| Crystal | System | Method | Remark | Ionisation energy (polarization's positive face) [eV] | Ionisation energy (polarization's negative face) [eV] | Electron affinity (polarization's positive face) [eV] | Electron affinity (polarization's negative face) [eV] | Calculated band gap (counting any surface states) [eV] |
|---|---|---|---|---|---|---|---|---|
| a free-standing (001) film of 6 cation layers cut from polar orthorhombic (Pca21) ZrO2 | polar axis c, 1×2 cell, with 2 × (OH⁻ added on the positive face and H⁺ added on the negative face), doped with 1 Zn for Zr and 1 O vacancy per 53 Å² cell, dopants in the outermost cation layer at the polarization's positive face | r2SCAN+rVV10 | not checked against measurements; the doped film is only metastable; sensitive to the arrangement of H; the k-mesh can miss a band edge | 7.13 | 5.54 | 3.64 | 2.04 | 3.5 |